Calculated properties

- thermal Rh ALD on a Rh(111) substrate with RhCp(CO)2 as the precursor, O<sub>2</sub> as the first co-reactant and H<sub>2</sub> as the second, doses: 10 Pa for 2 s then 100 Pa for 10 s then 100 Pa for 10 s, with 5 s purges: a mean-field microkinetic model on RPBE//rev-vdW-DF2 (worse than guessing on published processes) (remark: this model missed its lab check; the model has no sink for the precursor's carbon, so any that stays limits growth; no growth of Rh; that may be false, as this functional puts deposition too far uphill; not yet steady) net number of Rh atoms deposited per unit area per cycle at 100 °C 0.058 atoms/nm²